Simulation summary

orthorhombic iron(II) orthosilicate in Pnma, #62, evaluated at temperature T = 300 K
functional: r²SCAN+U
median mean free path of heat-carrying phonons: 15 nm
median group velocity of heat-carrying phonons: 3.3 km s⁻¹
median phonon scattering time for heat-carrying modes: 4.4 ps

spinel magnesium gallium oxide in Fd-3m, #227, evaluated at temperature T = 300 K
functional: DFT (r2SCAN)
median mean free path of heat-carrying phonons: 150 nm
median group velocity of heat-carrying phonons: 4.4 km s⁻¹
median phonon scattering time for heat-carrying modes: 32 ps